## reaction Al(CH3)3* → Al(CH3)2* + CH3* on Al-terminated θ-CuAl2(001) precovered with 2.2 Me-amd per nm², 1.83 nm² cell, Me-amd: N,N'-dimethylacetamidinate
harmonic transition-state theory on rev-vdW-DF2 results
remark: this method missed its lab check on clean surfaces' barriers; the layer has a lower arrangement that the search missed
lg(k_fwd/s⁻¹) at 200 °C: 6.8
lg(k_fwd/s⁻¹) at 300 °C: 7.6
lg(k_fwd/s⁻¹) at 400 °C: 8.1
common logarithm of the rate constant of the back reaction in s⁻¹ per site, at 300 °C and unit coverages: 5.7
common logarithm of the reaction probability per surface collision from the gas phase at 300 °C, layer blocking not included: -0.6

## gaseous V(SiMe3)Cl3, name: trichloro(trimethylsilyl)vanadium
binary-encounter-Bethe (BEB) theory on Hartree-Fock orbitals with an ωB97M-V threshold results
remark: not checked against measurements
total EI cross section (70 eV): 23.2 Å²
total EI cross section (100 eV): 22.5 Å²
total EI cross section (200 eV): 17.8 Å²
total EI cross section (500 eV): 10.4 Å²
total EI cross section (1000 eV): 6.30 Å²

## O vacancy with added NH near the interface of Al2SiO5 on GaN(0001), 0.8 Å into amorphous Al₂SiO₅ from interface 1 (Ga face, (0001), of GaN)
TASK results
remark: one site in one model; shallow levels aren't counted
stable charge state at the VBM of GaN: 2 e
charge state with the lowest formation energy for E_F at the CBM of GaN: 0.00 e

## non-crystalline In–Ga–Zn oxide with [In]:[Ga]:[Zn] = 2:3:1, O atom (neighbours Ga at 1.83 Å (which has 4 O), Zn at 1.93 Å (4 O), Zn at 2.02 Å (4 O), Zn at 2.19 Å (5 O)), undefected host, quenched structure no. 2, broadening width 1 eV, energies corrected to reproduce the experimental peak in ZnO
r2SCAN with half a core hole results
remark: such values missed their lab check; a learned potential made the glass
photon energy at which the O K-edge absorption cross section first reaches 0.25 Mb: 532.95 eV
absorption-weighted mean photon energy ⟨E⟩ at the O K edge from 528 to 548 eV: 538.76 eV
O K-edge NEXAFS peak position (1st of 3): 535.9 eV
O K-edge XAS peak position (peak 2 of 3): 537.4 eV
oxygen K-edge NEXAFS peak position (3rd peak out of 3): 543.0 eV

## alpha-GaN, vacancy-Mn pair (V_Ga–Mn_Ga), charge -3, spin 2, about Cs symmetry, nucleus: N with 1 Mn at 1.83 Å and 2 Ga at 1.87 Å, 1.83 Å from the atom with the most spin
HSE results
remark: may be spin-contaminated
p-orbital spin population in the atom's PAW sphere: -0.205 electrons

## bare Ir(111), ordered monolayer of the alcohol C4H10O (R-OH → RO* + ½ H2, R = butyl), 5.24 molecules per nm², 1 per cell
rev-vdW-DF2 results
remark: this kind of calculation missed its lab check; such changes were mostly too negative
overlayer-induced change in work function ΔW: -1.33 eV

## sphalerite-type AlN with Sr and Sn occupying 12.5% and 12.5% of the cation sublattice, respectively, fully relaxed, single Al₃₆Sr₆Sn₆N₄₈ SQS
HSE06 on r2SCAN+rVV10 geometries results
remark: this method missed its lab check
calculated band gap (counting any defect levels): 2.31 eV

## a-InGaZnO₄ surface at a coverage of 6.9 OH/nm², band of the Al-O stretch of O bonded to Al, Ga and In (mixed with the In-O stretch of O bonded to Al, Ga and In; the lower in wavenumber of 2 such; one mode per cell) at the reacting site after the step O-H* + O-AlMe2* → (O)2AlMe* + CH4 (earlier: AlMe3 monomer binds at O-H and loses Me as CH4), 1.2 nm² supercell
rev-vdW-DF2 results
remark: one small patch, and a learned potential made the glass; the product may have lower forms
d_avg of the bonds involved in the stretching mode: 1.843 Å

## reaction HfCp2(NH)Cl2* → Hf(HCl)Cp2NCl* on Hf/N-terminated HfN(100)
rev-vdW-DF2 results
remark: this method puts whole depositions too far uphill
reaction energy with each species adsorbed separately: 2.62 eV

## MgO (Fm3̄m, cubic), Cd on the Mg site (Cd_Mg), charge +1, spin 1/2, about D2h symmetry, nucleus: O with 5 Mg at 2.09 to 2.15 Å and 1 Cd at 2.17 Å, 3.04 Å from the atom with the most spin, mean of 2 alike
PBEsol on HSE06 geometries results
isotropic ¹⁷O hyperfine constant A_iso: -11.1 MHz
axial component of the ¹⁷O hyperfine tensor, (A∥ − A_iso)/2: -20.2 MHz
¹⁷O nuclear quadrupole coupling e²Qq/h: -3.59 MHz
site spin magnetisation (Voronoi-cell integration): 0.127 electrons

## hydroxylated monoclinic ZrO₂(1̄11) surface (4.5 bridging OH/nm²), surface Zr atom (bonded to 6 O, and to S of the adsorbate; 1.6 Å below the adsorbate-free surface's top heavy atom) beside intact adsorbed PhSH, adsorbed at an areal density of 0.75/nm²
HSE06 ΔSCF on r2SCAN+rVV10 geometries results
remark: its lab check passed, but had no case like this; at best metastable, as a reacted form is lower; less sure for a transition metal in a compound
Zr 3d5/2 chemical shift referenced to the substrate's own Zr 3d5/2 line: -0.32 eV

## monoclinic HfO2 (P21/c), Si on Hf's site next to Sr on Hf's site, charge -1, spin 1/2, about C1 symmetry, nucleus: Hf with 7 O at 2.01 to 2.33 Å, 2.1 Å from the atom with the most spin
PBEsol on HSE06 geometries results
remark: this charge is never the stable one
site spin magnetisation (Voronoi-cell integration): 0.001 electrons

## rock salt Zn0.67Mg0.33O with Ga on 8.33% of the cation sites and compensating vacancies on 4.17% of the cation sites, stress-free, one quasi-random Zn26Mg16Ga4O48 cell
r²SCAN results
remark: the same calculation in r2SCAN+rVV10 missed its lab check
relative energy with respect to the wurtzite phase: 13.8 meV per formula unit

## aqueous [Ir(C2H3N3)(H2O)5]³⁺, octahedral, singlet, ligand bound by 1 ring N, protonated at ring N; ligand, in any protonation state: 1,2,4-triazole
B3LYP-D4/C-PCM with no outer waters results
length of the bond between Ir and the ring N of the ligand: 2.009 Å
r_min(Ir–O_water): 2.061 Å
length of the longest iridium–water bond: 2.097 Å

## PtSSe (Se-Pt-S from the bottom) on ZrS₂ bilayer in AbC AbC stacking, stacking written from the bottom layer up, anion sites capitalized, lattice mismatch fully accommodated by strain
optB86b-vdW results
remark: not checked against measurements
VBM relative to the vacuum level above: -6.517 eV
conduction band minimum relative to the top vacuum level: -6.129 eV

## bare Al(111), reaction WCl5 → WCl4* + Cl* (dissociative adsorption), 1.10 nm² cell
rev-vdW-DF2//r2SCAN+rVV10 results
remark: r2SCAN+rVV10 missed its lab check on barriers
ΔE‡ (from the adsorbed state): 0.20 eV
apparent activation energy (TS relative to the separated reactants): -2.67 eV
reverse barrier height E_b,rev: 0.57 eV